{"formula": "monoclinic NbWReS₆", "sg": "#8", "case": "2D sheet, layer number N = 1", "xc": "rev-vdW-DF2", "remark": "doubtful: it includes the strain energy of another functional's geometry", "formation energy [eV per atom]": -1.0}
{"formula": "triclinic ordered PbSe₀.₅Te₀.₅", "sg": "#2", "case": "(001) face, thickness t = 21.8 Å", "xc": "GGA-PBEsol", "ionization energy [eV]": 4.1}